* gaseous SiCl(NMe2), name: chloro(dimethylamido)silicon: ωB97M-V//ωB97X-D3(BJ) Si 3s share of the orbital emptied by vertical ionization 37 %, Si 3p share of the orbital emptied by vertical ionization 32 %, Cl 3p share of the orbital emptied by vertical ionization 19 %, N 2p share of the orbital emptied by vertical ionization 4 %, root-mean-square radius of the orbital emptied by vertical ionization 1.7 Å
* gaseous SiCl2(py), name: dichloro(pyridine)silicon: ωB97M-V//ωB97X-D3(BJ) Si 3s share of the orbital emptied by vertical ionization 33 %, Si 3p share of the orbital emptied by vertical ionization 31 %, Cl 3p share of the orbital emptied by vertical ionization 28 %, root-mean-square radius of the orbital emptied by vertical ionization 1.9 Å
* gaseous SiCl(OSiH3), name: chloro(siloxo)silicon: ωB97M-V//ωB97X-D3(BJ) Si 3s share of the orbital emptied by vertical ionization 38 %, Si 3p share of the orbital emptied by vertical ionization 29 %, Cl 3p share of the orbital emptied by vertical ionization 24 %, O 2p share of the orbital emptied by vertical ionization 5 %, root-mean-square radius of the orbital emptied by vertical ionization 1.8 Å
* gaseous Si(OH)3, name: trihydroxosilicon: ωB97M-V//ωB97X-D3(BJ) Si 3s share of the orbital emptied by vertical ionization 31 %, O 2p share of the orbital emptied by vertical ionization 30 %, Si 3p share of the orbital emptied by vertical ionization 29 %, share of the orbital emptied by vertical ionization that lies outside the free atoms' occupied shells 7 %, root-mean-square radius of the orbital emptied by vertical ionization 1.6 Å
* gaseous SiF3(NH3), name: amminetrifluorosilicon: ωB97M-V//ωB97X-D3(BJ) Si 3s share of the orbital emptied by vertical ionization 36 %, Si 3p share of the orbital emptied by vertical ionization 27 %, F 2p share of the orbital emptied by vertical ionization 16 %, N 2p share of the orbital emptied by vertical ionization 8 %, share of the orbital emptied by vertical ionization that lies outside the free atoms' occupied shells 7 %, root-mean-square radius of the orbital emptied by vertical ionization 1.6 Å
* gaseous Si(NMe2)(OMe), name: (dimethylamido)(methoxo)silicon: ωB97M-V//ωB97X-D3(BJ) Si 3s share of the orbital emptied by vertical ionization 37 %, Si 3p share of the orbital emptied by vertical ionization 33 %, O 2p share of the orbital emptied by vertical ionization 15 %, N 2p share of the orbital emptied by vertical ionization 5 %, C 2p share of the orbital emptied by vertical ionization 4 %, root-mean-square radius of the orbital emptied by vertical ionization 1.6 Å
* gaseous SiF2(OEt), name: ethoxodifluorosilicon: ωB97M-V//ωB97X-D3(BJ) Si 3s share of the orbital emptied by vertical ionization 35 %, Si 3p share of the orbital emptied by vertical ionization 28 %, O 2p share of the orbital emptied by vertical ionization 14 %, F 2p share of the orbital emptied by vertical ionization 13 %, share of the orbital emptied by vertical ionization that lies outside the free atoms' occupied shells 7 %, root-mean-square radius of the orbital emptied by vertical ionization 1.6 Å
* gaseous SiOCl, name: chlorooxosilicon: ωB97M-V//ωB97X-D3(BJ) Si 3s share of the orbital emptied by vertical ionization 34 %, O 2p share of the orbital emptied by vertical ionization 25 %, Cl 3p share of the orbital emptied by vertical ionization 18 %, Si 3p share of the orbital emptied by vertical ionization 18 %, share of the orbital emptied by vertical ionization that lies outside the free atoms' occupied shells 5 %, root-mean-square radius of the orbital emptied by vertical ionization 1.7 Å
* gaseous Si(NCO)2, name: bis(isocyanato)silicon: ωB97M-V//ωB97X-D3(BJ) Si 3s share of the orbital emptied by vertical ionization 37 %, Si 3p share of the orbital emptied by vertical ionization 24 %, N 2p share of the orbital emptied by vertical ionization 22 %, O 2p share of the orbital emptied by vertical ionization 10 %, root-mean-square radius of the orbital emptied by vertical ionization 2.0 Å
* gaseous SiF2(OSiMe3), name: difluoro(trimethylsiloxo)silicon: ωB97M-V//ωB97X-D3(BJ) Si 3s share of the orbital emptied by vertical ionization 35 %, Si 3p share of the orbital emptied by vertical ionization 31 %, F 2p share of the orbital emptied by vertical ionization 14 %, O 2p share of the orbital emptied by vertical ionization 11 %, share of the orbital emptied by vertical ionization that lies outside the free atoms' occupied shells 6 %, root-mean-square radius of the orbital emptied by vertical ionization 1.6 Å
* gaseous SiF3, name: silicon trifluoride: ωB97M-V//ωB97X-D3(BJ) Si 3s share of the orbital emptied by vertical ionization 41 %, Si 3p share of the orbital emptied by vertical ionization 28 %, F 2p share of the orbital emptied by vertical ionization 24 %, share of the orbital emptied by vertical ionization that lies outside the free atoms' occupied shells 6 %, root-mean-square radius of the orbital emptied by vertical ionization 1.4 Å